formula, symmetry, method, result
RuC4O4F6, P-1, r2SCAN+rVV10, C11 47.6 GPa; C12 7.7 GPa; C13 10.1 GPa; C22 28.8 GPa; C23 9.1 GPa; C33 17.6 GPa
Al5C3N, "P6_3mc, No. 186", DFT (r2SCAN), C11 354 GPa; C12 119 GPa; C13 61.3 GPa; C33 393 GPa; C44 111 GPa
CuAlSeS, "I2_12_12_1, No. 24", DFT (r2SCAN), C11 106 GPa; C12 63.7 GPa; C13 66.1 GPa; C22 108 GPa; C23 65.8 GPa; C33 111 GPa
K2Li14Zr3O14, Immm, DFT (r2SCAN), C11 202 GPa; C12 55.5 GPa; C13 61.4 GPa; C22 144 GPa; C23 39.3 GPa; C33 161 GPa
CoHfF6, "R-3, No. 148", r2SCAN+U, C11 37.9 GPa; C12 -21.0 GPa; C13 12.1 GPa; C33 60.3 GPa; C44 33.9 GPa; C14 -17.2 GPa
NbP4O12, "C2/c, No. 15", DFT (r2SCAN), C44 49.2 GPa; C55 42.7 GPa; C66 25.4 GPa; C15 44.7 GPa; C25 -2.2 GPa; C35 5.2 GPa
C2H10Br2N4OS2, "P2/c, No. 13", r2SCAN+rVV10, C44 10.8 GPa; C55 5.8 GPa; C66 2.4 GPa; C15 0.3 GPa; C25 0.9 GPa; C35 2.0 GPa
BaSr2Pt, Cmcm, r2SCAN+rVV10, C44 6.8 GPa; C55 12.5 GPa; C66 11.1 GPa
MoCrRhIr, "Pmmm, No. 47", DFT (r2SCAN), C44 198 GPa; C55 179 GPa; C66 164 GPa
Y2RuAu, "Fm-3m, No. 225", DFT (r2SCAN), C11 147 GPa; C12 88.9 GPa; C44 40.1 GPa
ScCoCu, "Imma, No. 74", DFT (r2SCAN), C44 69.7 GPa; C55 60.5 GPa; C66 30.4 GPa
Ti2MoFe5B2, "P4/mbm, No. 127", DFT (r2SCAN), C11 473 GPa; C12 174 GPa; C13 162 GPa; C33 519 GPa; C44 175 GPa; C66 178 GPa